DFT results

A neutral Sb-site vacancy (next to 6 In and 2 Sb) in orthorhombic In6AsSb5 in Amm2 (24-atom supercell, elemental reference states) was studied in HSE06 (remark: doubtful: it includes the strain energy of another functional's geometry), where its defect formation energy equals 0.65 eV. Within r2SCAN, a neutral W-site vacancy (site 3 of 3) in hexagonal WSe2 (tungsten diselenide) in P-6m2 (in the selenium-rich limit, using a cell of 36 atoms) (remark: doubtful: it includes the strain energy of another functional's geometry) is found to have a defect formation energy of 3.19 eV. A neutral Mg vacancy in MgMn2Cl6 in C2/m (36-atom cell, from the pure elements) was studied in BEEF-vdW (remark: not the ground state; doubtful: it includes the strain energy of another functional's geometry), where its defect formation energy equals 5.08 eV. A neutral In antisite on the Sc site (site 2 of 2) in monoclinic scandium indium nitride (Sc2InN3) in C2/c (36-atom supercell, elemental reference states) was studied in HSE06 (remark: doubtful: it includes the strain energy of another functional's geometry), where its defect formation energy equals 4.82 eV. Within r²SCAN+SOC, a neutral Zr-site vacancy (site 1 of 4) in monoclinic Zr7CN6 in C2/m (42-atom supercell, elemental reference states) (remark: doubtful: it includes the strain energy of another functional's geometry) is found to have a defect formation energy of 3.12 eV. A neutral As-site vacancy in tetragonal ZnAs2 (zinc diarsenide) in I4_122 (in the arsenic-rich limit, using a cell of 24 atoms) was studied in PBEsol, where its defect formation energy equals 1.54 eV. Within PBEsol, a neutral Ga-site vacancy in tetragonal Mg2InGa intermetallic in P4/mmm (32-atom supercell, elemental reference states) is found to have a defect formation energy of 0.75 eV. A neutral Mg-site vacancy (site 2 of 2) in monoclinic magnesium zinc oxide (Mg3Zn4O7) in C2 (28-atom supercell, elemental reference states) was studied in BEEF-vdW (remark: doubtful: it includes the strain energy of another functional's geometry), where its defect formation energy equals 8.17 eV. A neutral Al antisite on the Ni site in tetragonal VNi2Al intermetallic in P4/mmm (32-atom supercell, elemental reference states) was studied in LDA (remark: doubtful: it includes the strain energy of another functional's geometry), where its defect formation energy equals 0.63 eV. Within HSE06, a neutral N interstitial in Au8CuGe2 in C2/m (33-atom cell, from the pure elements) (remark: doubtful: it includes the strain energy of another functional's geometry) is found to have a defect formation energy of 2.83 eV. A neutral Tc-site vacancy in tetragonal Cs2TcBr4I2 in I4/mmm (36-atom supercell, elemental reference states) was studied in HSE06 (remark: doubtful: it includes the strain energy of another functional's geometry), where its defect formation energy equals 2.17 eV. Within PBEsol, a neutral La antisite on the Al site in tetragonal calcium lanthanum aluminum nitride (Ca2LaAlN) in P4/mmm (30-atom supercell, elemental reference states) is found to have a defect formation energy of 2.04 eV. A neutral Ta-site vacancy in trigonal potassium titanium tantalum oxide (K3TiTa2O9) in P-3m1 (30-atom supercell, elemental reference states) was studied in HSE06 (remark: doubtful: it includes the strain energy of another functional's geometry), where its defect formation energy equals 19.09 eV. Within MACE-MPA-0 (machine-learned potential), a neutral Ir-site vacancy in rhombohedral Sr2IrZn intermetallic in R3m (28-atom supercell, elemental reference states) is found to have a defect formation energy of 0.71 eV. A neutral Al antisite on the Ga site in tetragonal gallium aluminum nitride (GaAl2N3) in P4/nmm (48-atom supercell, elemental reference states) was studied in r2SCAN, where its defect formation energy equals -2.57 eV. A neutral La antisite on the Ca site in tetragonal CaLa2Zn intermetallic in P4/mmm (32-atom supercell, elemental reference states) was studied in HSE06 (remark: doubtful: it includes the strain energy of another functional's geometry), where its defect formation energy equals 0.31 eV. Within PBEsol, a neutral Ir-site vacancy in tetragonal IrCuIn4 intermetallic in P4/mmm (24-atom supercell, elemental reference states) is found to have a defect formation energy of 0.81 eV. A neutral interstitial H atom in orthorhombic hafnium palladium silicide (HfPdSi) in Pnma (24-atom supercell, elemental reference states) was studied in LDA (remark: doubtful: it includes the strain energy of another functional's geometry), where its defect formation energy equals -0.08 eV. Within r²SCAN+rVV10, a neutral Pd-site vacancy (site 4 of 5) in tetragonal WMnPd14 intermetallic in P4/mmm (32-atom supercell, elemental reference states) is found to have a defect formation energy of 1.50 eV. Neutral interstitial Ti in tetragonal barium titanium oxide (Ba2Ti2O5) in P4/mmm (36-atom supercell, elemental reference states) was studied in r2SCAN, where its defect formation energy equals 4.51 eV. Within r²SCAN+D4+SOC, a neutral Sr-site vacancy in tetragonal strontium silver copper antimonide (Sr2AgCu3Sb4) in P-4m2 (40-atom supercell, elemental reference states) (remark: doubtful: it includes the strain energy of another functional's geometry) is found to have a defect formation energy of 3.71 eV. A neutral Bi antisite on the Te site (site 1 of 2) in monoclinic Y6Ge2BiTe3 in C2/m (36-atom supercell, elemental reference states) was studied in optB88-vdW (remark: doubtful: it includes the strain energy of another functional's geometry), where its defect formation energy equals 1.40 eV. Within BEEF-vdW, a neutral O interstitial in ZrRu2Sn in P4/mmm (32-atom cell, from the pure elements) (remark: doubtful: it includes the strain energy of another functional's geometry) is found to have a defect formation energy of -0.30 eV. A neutral Au-site vacancy (next to 8 Au, 1 Hf and 3 In) in monoclinic HfAu6In intermetallic in C2/m (32-atom supercell, elemental reference states) was studied in r2SCAN, where its defect formation energy equals 0.25 eV. A neutral Sr vacancy (8-fold site) in Sr2NiGe2 in C2/m (30-atom cell, from the pure elements) was studied in r2SCAN, where its defect formation energy equals 2.47 eV. A neutral Cu-site vacancy in cubic copper tin oxide (Cu6SnO8) in Fm-3m (30-atom supercell, elemental reference states) was studied in LDA (remark: doubtful: it includes the strain energy of another functional's geometry), where its defect formation energy equals 1.84 eV. Within rMS-RPBEl, a neutral interstitial Ar atom in CaCu5-type SrPt5 (in the strontium-rich limit, using a cell of 36 atoms) (remark: doubtful: it includes the strain energy of another functional's geometry) is found to have a defect formation energy of 4.89 eV. Within HSE06, a neutral F vacancy (site 1 of 2) in K5F4Cl in R-3m (40-atom cell, from the pure elements) (remark: doubtful: it includes the strain energy of another functional's geometry) is found to have a defect formation energy of 6.41 eV. Within BLYP, a neutral Zn-on-As antisite in CsZnAs in P63/mmc (24-atom cell, from the pure elements) (remark: doubtful) is found to have a defect formation energy of 2.28 eV. A neutral Al antisite on the Hf site in cubic HfTaAl4 intermetallic in F-43m (48-atom supercell, elemental reference states) was studied in LDA (remark: doubtful: it includes the strain energy of another functional's geometry), where its defect formation energy equals 1.74 eV. Within HSE06, a neutral Zr vacancy in ZrRhAs in F-43m (24-atom cell, from the pure elements) (remark: doubtful: it includes the strain energy of another functional's geometry) is found to have a defect formation energy of 5.93 eV. A neutral S antisite on the Sn site in rhombohedral tin platinum sulfide (Sn3PtS8) in R-3m (24-atom supercell, elemental reference states) was studied in HSE06+D3(BJ) (remark: doubtful: it includes the strain energy of another functional's geometry), where its defect formation energy equals 3.78 eV.